{"compound": "anatase titanium dioxide", "system": "magnesium-fluorine pair (Mg_Ti–F_O), charge 0, spin 1/2, about C2v symmetry, nucleus: F with 1 Mg at 2.08 Å and 2 Ti at 2.08 Å, part of the defect, 4.25 Å from the atom with the most spin", "method": "HSE06 hybrid DFT", "remark": "this charge is never the stable one; in a test radical the isotropic part was over 25% off the all-electron value", "principal ¹⁹F hyperfine value (smallest in size) [MHz]": -0.80, "principal ¹⁹F hyperfine value (middle in size) [MHz]": -0.96, "principal ¹⁹F hyperfine value (largest in size) [MHz]": 1.57, "core-polarization part of the isotropic ¹⁹F hyperfine coupling [MHz]": -0.01}